{"compound": "Ti2CoPd2Si4", "space_group": "P-3m1", "method": "r2SCAN+rVV10", "mean atomic volume [Å³/atom]": 15}
{"compound": "Ta₂Nb₂CN", "space_group": "P3m1", "method": "AM05+SOC", "DOS within ~0.2 eV of E_F [states/eV per atom]": 0.395}
{"compound": "C₁₂Br₈N₄S₂", "space_group": "C2/m", "method": "DFT-LDA", "calculated VBM–CBM gap [eV]": 0.0}
{"compound": "FePbSi", "space_group": "Ima2", "method": "GGA-PBEsol", "remark": "not the ground state", "formation energy per atom [eV per atom]": 0.2}